First-principles data

Q: What does PBEsol give for monoclinic Tl2Rb2TeSe in C2/c, monoclinic?
A: The Tl-site bond length averaged over the 10 nearest neighbours is 3.690 Å.

Q: What does r2SCAN give for TlVS2O8 in C2/m?
A: The Tl-site bond length averaged over the 10 nearest neighbours is 3.058 Å.